Calculated properties

compound	system	theory	remark	result
free-standing HfO2 slab (parent phase: monoclinic P21/c, orientation: (100), cation layers: 6)	each surface carrying 1 added HF per 27 Å²	r2SCAN+rVV10	not checked against measurements	mean bond length of F bound to 1 cation (at the surface) 1.95 Å; mean Bader charge of F bound to 1 cation (at the surface) -0.73 e; mean bond length of O bound to 2 cations (at the surface) 1.96 Å; mean Bader charge of O bound to 2 cations (at the surface) -1.20 e; mean bond length of O bound to 4 cations (at the surface) 2.21 Å; mean Bader charge of O bound to 4 cations (at the surface) -1.36 e
free-standing Hf0.5Zr0.5O2 slab (parent phase: monoclinic P21/c, orientation: (111), cation layers: 8)	alternating Hf and Zr planes, 4 O per surface per 49 Å² cell replaced by 2 F each	r2SCAN+rVV10	not checked against measurements	mean bond length of F bound to 1 cation (at the face with the lower vacuum level) 1.89 Å; mean Bader charge of F bound to 1 cation (at the face with the lower vacuum level) -0.66 e; mean bond length of F bound to 2 cations (at the face with the lower vacuum level) 2.14 Å; mean Bader charge of F bound to 2 cations (at the face with the lower vacuum level) -0.75 e; mean bond length of F bound to 3 cations (at the face with the lower vacuum level) 2.25 Å; mean Bader charge of F bound to 3 cations (at the face with the lower vacuum level) -0.77 e
a free-standing (010) film of 6 cation layers cut from polar orthorhombic (Pca21) ZrO2	polar axis c, with 1 HF taken up on each face per 27 Å² cell	r2SCAN+rVV10	not checked against measurements	mean bond length of F bound to 1 cation (at the surface) 1.97 Å; mean Bader charge of F bound to 1 cation (at the surface) -0.74 e; mean bond length of O bound to 2 cations (at the surface) 1.97 Å; mean Bader charge of O bound to 2 cations (at the surface) -1.21 e; mean bond length of O bound to 4 cations (at the surface) 2.21 Å; mean Bader charge of O bound to 4 cations (at the surface) -1.37 e
free-standing θ-Al2O3(001) slab (C2/m) with 6 cation layers	2 HF adsorbed per side per 34 Å², (2×1) surface unit cell, indices of the 11.8 × 2.9 × 5.6 Å bulk cell	r2SCAN+rVV10	not checked against measurements	mean bond length of F bound to 1 cation (at the surface) 1.67 Å; mean Bader charge of F bound to 1 cation (at the surface) -0.85 e; mean bond length of O bound to 3 cations (at the surface) 1.78 Å; mean Bader charge of O bound to 3 cations (at the surface) -1.66 e; mean bond length of O bound to 4 cations (at the surface) 1.93 Å; mean Bader charge of O bound to 4 cations (at the surface) -1.68 e